- AgAuCu4I4Br4 (#44): DFT-r2SCAN average bond length from Au to its 4 closest atoms 2.699 angstrom
- MoPAs (#12), (110) surface, d_slab = 11.8 Å: DFT-r2SCAN density of states within about 0.2 eV of the Fermi energy 0.454 states/eV per atom